First-principles data

Task: estimate the r²SCAN result for HfNa6O5 (I4mm, tetragonal).
Answer: average Bader volume of Na 8.6 Å³, average Bader volume of Hf 11.5 Å³ and average Bader volume of O 18.9 Å³

Q: What does r²SCAN+rVV10 give for ThHg2Cs2S5 (P2/c, monoclinic)?
A: The V/N is 31 Å³/atom.